{"compound": "LaY2In3", "space_group": "P4/mmm", "method": "PET-OMat-S (machine-learned potential)", "C44 [GPa]": 43.30, "νH": 0.354}
{"compound": "dipotassium tetrachlorozincate", "space_group": "#139", "method": "BEEF-vdW", "remark": "without LO-TO splitting", "highest phonon wavenumber at q = 0 (without LO–TO splitting) [cm⁻¹]": 208}
{"compound": "CdZn4Te5", "space_group": "R3m", "method": "PBEsol+D3", "electron band mass [m_0]": 0.08}
{"compound": "TaMoSe2Te2", "space_group": "#156", "system": "+0.8% equibiaxial strain in (0001)", "method": "rVV10", "lowest zone-center optical phonon frequency (negative if imaginary) [cm⁻¹]": 18.51}
{"compound": "RbNa2P", "space_group": "#225", "method": "MACE-MPA-0 (machine-learned potential)", "K0 [GPa]": 27}
{"compound": "rhombohedral BiAlO3", "space_group": "#161", "method": "DFT-PBEsol", "shear modulus (VRH average) [GPa]": 81.96, "Young's modulus (Voigt–Reuss–Hill average) [GPa]": 206.1, "C11 [GPa]": 308.6, "C12 [GPa]": 121.9, "C13 [GPa]": 52.47, "C33 [GPa]": 232.8}
{"compound": "As2SSe2", "space_group": "#166", "method": "rVV10", "cell volume per atom [Å³/atom]": 23.2}
{"compound": "RbCd2BO3Br2", "space_group": "R32", "method": "DFT-PBEsol", "cell volume per atom [Å³/atom]": 26.8}
{"compound": "ordered CGe0.4Si0.6", "space_group": "#160", "method": "PET-OMAD-S (machine-learned potential)", "enthalpy of formation [eV atom⁻¹]": 0.50}
{"compound": "CuGa3As2Te2", "space_group": "#115", "method": "HISS", "calculated band gap [eV]": 1.31}
{"compound": "KSnAlF6", "space_group": "#1", "method": "DFT-HSE06", "remark": "doubtful: it includes the strain energy of another functional's geometry", "enthalpy of formation [eV atom⁻¹]": -3.08}
{"compound": "MgSn5Te6", "space_group": "#12", "method": "mTASK", "harmonic mean of the directional hole effective masses [m_0]": 0.064}
{"compound": "ordered Sb2Se0.5Te2.5", "space_group": "#12", "method": "r2SCAN+D3(BJ)", "cell volume per atom [Å³/atom]": 31.9}
{"compound": "InAl3P3Sb", "space_group": "#25", "method": "DFT-PBEsol", "polycrystalline transverse sound velocity [km/s]": 3.188, "elastic-constant Debye temperature TD [K]": 368.8}
{"compound": "Al5NAs4", "space_group": "#44", "method": "GFN1-xTB (tight binding)", "cell volume per atom [Å³/atom]": 19.2}
{"compound": "Ga2AlBN4", "space_group": "#111", "method": "GW (G0W0@r2SCAN)", "calculated band gap [eV]": 4.42}